First-principles data

Formula; Symmetry; Case; Method; Result
tetragonal CdZnSi2As4; #82; conduction-band electrons; r2SCAN+SOC; "thermopower at 300 K for a doping level of 1e+18 cm⁻³ -223 μV K⁻¹; thermopower at 300 K for a doping level of 1e+19 cm⁻³ -120 μV K⁻¹; thermopower at 300 K for a doping level of 1e+20 cm⁻³ -77 μV K⁻¹; thermopower at 300 K for a doping level of 1e+21 cm⁻³ -44 μV K⁻¹"
calcite-type InBO3; R-3c; holes; r2SCAN+SOC; "thermopower at 900 K for a doping level of 1e+18 cm⁻³ 844 μV K⁻¹; thermopower at 900 K for a doping level of 1e+19 cm⁻³ 645 μV K⁻¹; thermopower at 900 K for a doping level of 1e+20 cm⁻³ 447 μV K⁻¹; thermopower at 900 K for a doping level of 1e+21 cm⁻³ 249 μV K⁻¹"
monoclinic tantalum oxide phosphate (TaO(PO4)); #9; -; r2SCAN; wavenumber of the highest-lying longitudinal polar phonon 1241 1/cm
CuPtTeO6; C2/c; -; r2SCAN; "u_rms(Te) along a at 298 K 0.054 Å; rms displacement u_rms of Te along [010] at T = 298 K 0.056 Å; rms thermal displacement of Te atoms parallel to c at 298 K 0.070 Å; u_rms(O) along a at 298 K 0.076 Å; rms displacement u_rms of O along [010] at T = 298 K 0.076 Å; rms thermal displacement of O atoms parallel to c at 298 K 0.084 Å"